Computed values

| Crystal | Symmetry | Theory | Fermi-level DOS projected onto Ag 4d orbitals (per eV per Ag atom) | Fermi-level DOS projected onto Au 5d orbitals (per eV per Au atom) | Fermi-level DOS projected onto Zn 3d orbitals (per eV per Zn atom) |
|---|---|---|---|---|---|
| Ag$_{6}$AuZn | Amm2 | DFT (r2SCAN) | 0.040 | 0.074 | 0.004 |